Simulation summary

Q: What does HSE06 give for Zn on Zr's site in monoclinic ZrO2 (P21/c) (charge -2)?
A: The stretching force constant between Zn and O (the 4th nearest O) is 0.3 eV/Å².